Computed values

YPt2B (space group P3212), Pd substituting for Pt, 1 in 18
functional: DFT-HSE06
remark: doubtful: it includes the strain energy of another functional's geometry
substitution energy E_sub: 0.50 eV

cubic Rb6TeSF2 (space group Fm-3m)
functional: DFT-HSE06
B0: 19 GPa

monoclinic Hf4VS8Se2 (space group Cm), 2D form, 2 ML
functional: HISS
remark: doubtful: the reference from which the result counts may be unsound
conduction band minimum below the vacuum level: 5.60 eV

monoclinic CdSn5Se6 (010) surface (space group C2/m), 6.3 Å thick film
functional: DFT-r2SCAN
specific surface energy: 0.47 J/m^2